Calculated properties

* hydroxylated (101) surface of α-cristobalite SiO₂ with 4.9 single silanol groups nm⁻², etch step (*NH)3SiF + HF(g) + H2O(g) → (*NH)2SiF2 + *NH2 + H2O(g) (HF breaking the Si-N back bond, with H2O as the proton's relay; NH in place of three of the site's O neighbours), 1.63 nm² cell: RPBE//r²SCAN+rVV10 (remark: not checked against measurements) co-adsorption energy of both molecules before reaction (negative if bound) -0.70 eV, reaction energy (from the separated reactants to the separated products, at the best site found) -0.31 eV, reaction energy (from the separated reactants to the adsorbed products, before desorption) -0.38 eV